First-principles data

ZrAl2B6 in P6/mmm; r²SCAN; ⟨V_Bader⟩(Zr) 11.4 Å^3; ⟨V_Bader⟩(Al) 4.7 Å^3; ⟨V_Bader⟩(B) 10.3 Å^3
In5Sn in C2/m; r²SCAN; volume-normalised absorption cross-section of a small spherical particle in water over 400–700 nm 5.1 μm²/μm³; volume-normalised absorption cross-section of a small spherical particle in water over 700–1350 nm 1.9 μm²/μm³
C13H15BrNO5Re in P-1; r2SCAN+rVV10; hole mass 10° off the (010) normal 14 m₀; effective hole mass along a direction tilted 7° from the c axis 49 m₀
NiRuSe4 in P21/c; r²SCAN; volume scaling exponent of the magnetic moment 0.65; incompressibility K 105 GPa
ordered BeSnAs0.5P1.5 in C2; r2SCAN shifted to the HSE06 gap; theoretical absorption onset relative to the band gap 0.88 eV; threshold energy for direct absorption of 10 per micrometer 2.73 eV; α_direct at λ = 589 nm 0.068 per μm; maximum theoretical PV efficiency for a 0.5-micrometer-thick absorber (direct absorption only) 9.5 %
VNi2Ir2 in C2/m, Mössbauer signal from 193Ir nuclei; r²SCAN; Ir Mössbauer isomer shift with respect to iridium metal 1.09 mm/s
C13H15NO5S in P-1; r2SCAN+rVV10; formation energy per atom -0.3 eV per atom
ScMg5Cu6 in Cmmm; r²SCAN; formation energy per atom -0.1 eV per atom
Zr3InS in Cmcm; r²SCAN; theoretical electronic band gap 0.0 eV
La6IrTe2 in P-62m; r2SCAN+rVV10 (remark: metallic, and in good metals electrons carry most of the heat); bulk/shear modulus ratio 1.79; longitudinal acoustic velocity 3.43 km/s; S-wave velocity V_S 1.94 km/s; average sound velocity 2.16 km/s; Debye temperature 206 K; theoretical minimum κ_L 0.42 W/m-K
Mo3FePtN in P213; r²SCAN; average net Bader charge per Mo atom 0.86 e; average net Bader charge per Fe atom 0.32 e; average net Bader charge per Pt atom -1.37 e; average net Bader charge per N atom -1.53 e
CoPtGa2 in P4/mmm; r²SCAN; volume-normalised absorption cross-section of a small spherical particle in water over 400–700 nm 17 μm²/μm³; volume-normalised absorption cross-section of a small spherical particle in water over 700–1350 nm 8.0 μm²/μm³